DFT results

diamond cubic Si in Fd-3m, defect pair of the vanadium interstitial and substitutional gold, ground-state structure at each charge state q
functional: DFT-HSE06
remark: the spin is unsure
ε(+1/0) − E_VBM at ΔV/V = -1.5% (hydrostatic): 0.290 eV
ε(+1/0) − E_VBM at ΔV/V = +1.5% (hydrostatic): 0.305 eV
ε(+1/0) − E_VBM at -2% (001) biaxial strain, lowest-energy orientation: 0.331 eV
ε(+1/0) − E_VBM at +2% (001) biaxial strain, lowest-energy orientation: 0.181 eV
Fermi level above EV at which the stable charge state changes between +1 and 0, for the lowest-energy defect orientation at -1% strain under uniaxial stress along [110]: 0.245 eV
Fermi level above EV at which the stable charge state changes between +1 and 0, for the lowest-energy defect orientation at +1% strain under uniaxial stress along [110]: 0.251 eV

amorphous indium zinc oxide with an atomic In:Zn ratio of 5:1, O atom (bonded to 4 In at 2.12 to 2.39 Å), melt-quench model no. 6, without defects
functional: DFT-r2SCAN
remark: such values missed their lab check; a learned potential made the glass
oxygen-17 quadrupolar coupling C_Q: 2.08 MHz
η (EFG): 0.53

alpha-quartz SiO2 in P3221, defect pair of a germanium substitutional on silicon and a carbon substitutional on silicon, N↑ − N↓ equivalent to 1 μB at q = +1 and 0 μB at q = 0
functional: HISS
remark: from an extrapolated curve; such values missed their lab check
reorganisation energy λ for q = +1, starting at the q = 0 equilibrium geometry: 2.69 eV

trigonal Cu2Al3 in P-3m1, suspended (10-10)-oriented film, 0.78 nm in thickness,, 7-atomic-layer slab with two Al-terminated surfaces
functional: PBEsol on rescaled r2SCAN geometries
remark: not checked against measurements
energy per atom relative to the bulk crystal at 0 K (excess atoms referenced to Al metal): 0.332 eV/atom
excess energy normalised by nominal surface area (T = 0 K, extra atoms referred to aluminum metal): 1.43 J m-2

amorphous indium gallium zinc oxide with an atomic ratio of In:Ga:Zn = 4:1:1, In atom (bonded to 6 O; 3.81 Å from the defect) at interstitial H (charge +1; as a hydroxyl; nearest metals In at 2.6 Å, In at 2.7 Å, In at 2.7 Å, In at 3.0 Å and In at 3.1 Å)
functional: LAK on r2SCAN geometries
remark: such values missed their lab check, which had only other elements; a learned potential made the glass
¹¹⁵In quadrupole coupling C_Q (eQV_zz/h): -199 MHz

Si2N2O in Cmc21, B on Si's site next to O on N's site, charge +1, spin 1/2, about C1 symmetry, nucleus: N with 3 Si at 1.70 to 1.75 Å, 2.72 Å from the atom with the most spin
functional: DFT-HSE06
p contribution to the site's PAW-sphere spin magnetisation: 0.037 electrons

OH-covered monoclinic HfO2(-111) (2.3 terminal OH nm⁻², 2.3 bridging OH nm⁻²), band of the skeletal bend at C bonded to C and three F (mixed with the symmetric C-F stretch of CF bonded to C and two F; skeletal bend at C bonded to C and two O; the highest in wavenumber of 4 such; one mode per cell) at the reacting site after the step OH* + CF3COOH → O2CCF3* + H2O, lateral cell size 1.3 nm²
functional: r2SCAN+rVV10
remark: such values missed their lab check in r2SCAN+rVV10; the product may have lower forms
harmonic vibrational wavenumber ν̃: 720 1/cm
harmonic frequency of the deuterated isotopologue (D replacing H): 720 1/cm

BCl3 on unpassivated GaSb(110), molecularly adsorbed at 0.63 per nm²
functional: HSE06-D3//r2SCAN+rVV10
remark: the same calculation in r2SCAN+rVV10 missed its lab check
ΔE_ads (negative means binding): -0.99 eV

C adatom dangling bond above a second-layer C, backed by three Si, near the SiO2/4H-SiC interface on the polar faces, 0.5 Å into the amorphous SiO2 from interface 1, the Si face, (0001), of 4H-SiC against SiO2, total charge 0, reaction: among the atoms of C• + H2O, a step that breaks Si-C and O-H and forms C-H
functional: DFT-r2SCAN
remark: one path at one site in one model; not checked against measurements
energy of the reaction-path end point relative to the neutral dangling bond and H2O at infinite separation: -3.35 eV

α-Al2O3 in R-3c, ruthenium interstitial, charge -1, spin 1/2, about C1 symmetry, nucleus: O with 4 Al at 1.88 to 2.11 Å and 1 Ru at 2.52 Å, 2.52 Å from the atom with the most spin
functional: DD-PBE0 on HSE06 geometries
remark: this charge is never the stable one
¹⁷O isotropic hyperfine coupling constant: -31.5 MHz
axial component of the ¹⁷O hyperfine tensor, (A∥ − A_iso)/2: -3.77 MHz
eQV_zz/h at the ¹⁷O nucleus: 2.44 MHz
spin density integrated over the atom's Voronoi cell: 0.030 electrons

amorphous indium gallium oxide with an atomic In:Ga ratio of 3:1, O atom (bonded to 3 In at 2.05 to 2.12 Å), melt-quench model no. 8, without defects
functional: HSE06 on r2SCAN geometries
remark: such values missed their lab check; a learned potential made the glass
oxygen-17 quadrupolar coupling C_Q: 5.65 MHz

cubic Ru in Fm-3m, under uniaxial strain perpendicular to (100), in-plane lattice parameters fixed
functional: RPBE
remark: past the first instability in r2SCAN
σ_true at 27% tensile strain: 49.6 GPa
σ_true at 30% tensile strain: 48.7 GPa
σ_true at 33% tensile strain: 47.3 GPa

substitutional Ga on an Hf site near the amorphous HfO2/amorphous In3GaZn2O8 interface, interface 1, depth 5.8 Å into a-HfO2, 6 oxygen neighbors
functional: HISS
remark: one site in one model; involves a charge at which the stack's own anions bond to each other; the same calculation in HSE06 missed its lab check
ε(+1/-1) − E_VBM, a-In3GaZn2O8: 1.36 eV

short-circuited TiN(111)/Al0.67Sc0.33N(0001)/TiN(111) capacitor with a wurtzite film and Ti-terminated electrodes, 8 cation planes thick, ordered alloy with zigzag chains of the rarer cation, rock-salt TiN strained to fit the film, single domain, with Al in place of the metal of the electrode's first plane at its top interface, polarized away from the top interface, at the interface that the polarization points away from
functional: r2SCAN+rVV10
remark: not checked against measurements; the electrode is strained by up to 5.6%; an interface reacted
interlayer spacing between the last cation layer of the film and the first electrode layer: 2.35 Å
vertical buckling in the electrode's terminating layer at the interface: 0.14 Å
Q_Bader/A of the electrode's nearer half: 16.32 e/nm²
average Bader charge of the film's outermost N atoms: -2.26 e
largest outward offset of the film's N from its terminal cation layer: 1.27 Å

amorphous In2O3, O atom (bonded to 3 In; 3.28 Å from the defect) at interstitial H (charge +1; as a hydroxyl; nearest metals In at 2.6 Å, In at 2.7 Å, In at 2.7 Å, In at 2.9 Å and In at 2.9 Å)
functional: LAK on r2SCAN geometries
remark: such values missed their lab check; a learned potential made the glass
oxygen-17 quadrupolar coupling C_Q: 2.09 MHz

HF2⁻ attack on a Ga(OH)F(H2O)-NHGa(OH)2(H2O) cluster representing GaN with Ga–N bond rupture in aqueous medium, 3 additional explicit water molecules, 1 M etchant, pathway in which the metal first binds the incoming group
functional: r2SCAN-D4/SMD//B3LYP-D4
remark: this method missed its lab check; the change with temperature is unreliable; the metal has fewer neighbors than in many solids, so may react far more easily than its film; the metal may hold too few waters; ωB97M-V's barriers on metals are below measured ones; forms with a further bridge, which can be much lower, were left out
log10 k (Eyring, per bond, k in s⁻¹, 80 °C, 1 M etchant): 3.1